Compound, Space group, System, Method, Remark, Workfunction [eV]
Cu3In, I4/mmm, "(100) surface, 3.8 Å film", BEEF-vdW, -, 4.3
SrCu2Sn, R-3m, "(11-20) surface, 8.9 Å film", WC, -, 3.7
(110) Mn2CoZn surface, "F-43m, No. 216", 8.0 Å thick, TASK, doubtful, 4.0
Ru2Co5, -, "(0001)-oriented slab, thickness ≈ 14 Å, indexed as {111} in the underlying cubic cell", LDA, -, 5.5
Ta4MoCr, P4/mmm, "(110) surface, 11.2 Å film", r2SCAN+rVV10, -, 4.8
TaSiTe, "P4/nmm, No. 129", "atomically thin sheet, thickness of 2 layers", optB88-vdW, -, 4.3
(010) Ru2CoNiGe4 surface, "Cm, No. 8", 9.3 Å thick, r2SCAN, -, 4.8
(101) TiAu2 surface, "I4/mmm, No. 139", 6.3 Å thick, vdW-DF2, -, 4.6
Ca2Pd2Cu, -, "(100)-oriented slab, roughly 7 angstroms thick, using the ordered phase's crystallographic axes", PBEsol, -, 3.4
ScTiIr, -, "(001)-oriented slab, ~8 Å thick, indexed on the ordered crystal's axes, outermost Sc replaced by La", PBEsol, -, 2.6
(100) Ti2TaAl9 surface, "C2/m, No. 12", 20.5 Å thick, HSE06, -, 4.3
RhPt, -, "(10-11)-oriented slab, slab thickness ca. 9 Å, Miller indices {533} in the underlying cubic lattice, Ni substitution at the outermost Pt positions", PBEsol, -, 5.1
half-Heusler NiMnSb, F-43m, "(110) surface, 4.1 Å film", LDA, -, 4.4
(10-10) CaPd2NiGa4 surface, "R-3m, No. 166", 4.8 Å thick, PBEsol, -, 4.1
Ba3Ag2Sn2, -, "(001)-oriented slab, ~8 Å thick, indexed on the ordered crystal's axes, outermost Sn replaced by Si", r2SCAN, -, 2.2
RhPtPd4, -, "(001)-oriented slab, ~13 Å thick, indexed on the ordered crystal's axes, outermost Pd replaced by Cu", PBEsol, -, 4.9
YCrO4, I41/amd, "(110) surface, 7.5 Å film", PBEsol, -, 4.8
AlCl3, -, "Zn substituting for Al in a sheet, 1 in 8", r2SCAN+rVV10, -, 8.1
(110) RhCu5 surface, "P4/mmm, No. 123", 7.3 Å thick, r2SCAN+rVV10, -, 4.8
Au3Ga2Al, -, "(001)-oriented slab, film thickness ca. 10 Å, Miller indices {001} in the underlying tetragonal lattice, Cu substitution at the outermost Au positions", HSE12, -, 3.9
(10-10) Nb2W3Mo4 surface, "P-3m1, No. 164", 7.7 Å thick, HSE06, -, 4.0
(100) NbNiSi surface, "P4/nmm, No. 129", 5.3 Å thick, r2SCAN+rVV10, -, 4.4
LaCu2, I41/amd, "(110) surface, 12.7 Å film", LDA, -, 3.4
CaAgGa4, C2/m, "(110) surface, 15.3 Å film", TM, -, 3.9
Cu2SnS3, -, "(010) film, about 11 Å thick (on the ordered crystal's own axes)", PBEsol, -, 4.8
(101) ScW surface, "P4/nmm, No. 129", 11.8 Å thick, PBEsol, -, 4.0
(10-11) B35 iron germanide surface, -, 4.8 Å thick, PBEsol, -, 4.8
(11-20) BaPtZnIn surface, "R3m, No. 160", 4.5 Å thick, r2SCAN+SOC, -, 2.8
BaNiSb, P213, "(001) surface, 10.2 Å film", PBEsol, -, 3.2
(10-10) dihafnium silicide surface, "P-62m, No. 189", 18.8 Å thick, v2-sregTM, -, 4.0
Co4PtNi, P6/mmm, "(11-20) surface, 8.0 Å film", HSE12s, "doubtful: the cells may be in different spin or electronic states, so their differences needn't come from the stated change", 4.6
(101) Ir8Pt surface, "I4/mmm, No. 139", 10.4 Å thick, HSE06, -, 5.2